First-principles data

[r2SCAN] ZnTe(001) contacted by Ag: interface energy = 0.596 J/m²
[r²SCAN+rVV10] BaLaSi₂ (#63): work of adhesion to MgO(001) by r2SCAN+rVV10 = 0.32 J/m², energy of the interface with MgO(001) by r2SCAN+rVV10 = 1.54 J/m², wetting ratio with MgO(001) by r2SCAN+rVV10 = 0.27
[r²SCAN+rVV10 with HSE06 band edges] film of hexagonal FeSn(10-10) on chalcopyrite MgGeP₂(101) (remark: this method failed a lab check: a barrier's change between two metals on one substrate): electron barrier = 1.11 eV, hole barrier = 0.971 eV
[r²SCAN+rVV10 with HSE06 band edges] cubic InAs(110)/orthorhombic GaO₂H(100) heterointerface: valence offset (film less substrate) = 3.47 eV, conduction offset (film less substrate) = -1.77 eV
[r²SCAN+rVV10 with HSE06 band edges] trigonal Si₃N₄(10-10)/hexagonal MoS₂(0001) heterointerface: valence offset (film less substrate) = 0.0710 eV, conduction offset (film less substrate) = 4.77 eV
[r²SCAN+rVV10] Au(111)/MgO(110) stack: spacing = 2.43 Å
[r²SCAN+rVV10 with HSE06 band edges] B1 MgO(100)/orthorhombic perovskite BaPbO₃(121) heterointerface: valence offset (film less substrate) = -0.0855 eV, conduction offset (film less substrate) = 6.09 eV
[r²SCAN+rVV10 with HSE06 band edges] cubic LiI(110)/orthorhombic CsS(011) heterointerface, lattice match 3: valence offset (film less substrate) = -2.52 eV, conduction offset (film less substrate) = -0.257 eV
[r²SCAN+rVV10 with HSE06 band edges] anosovite-type Ta₃N₅(110)/cubic antiperovskite Sr₃BiN(100) heterointerface: valence offset (film less substrate) = -1.98 eV, conduction offset (film less substrate) = -0.472 eV
[r²SCAN+rVV10 with HSE06 band edges] W₀.₇₅Mo₀.₂₅Se₂/HfS₂ heterobilayer: electron barrier from the lower sheet into the upper = 1.23 eV
[r²SCAN+rVV10] trigonal Nd₂O₂Se(01-11) on top of PbFCl-type LaSF(001): work of separation = 1.17 J/m², shortest distance across = 2.43 Å, interface dipole = -1.25 eV
[r²SCAN+rVV10 with HSE06 band edges] Fd-3m Ca2Ta2O7(110) on Fm-3m ZrO2(110): valence offset (film less substrate) = 0.848 eV, conduction offset (film less substrate) = -0.435 eV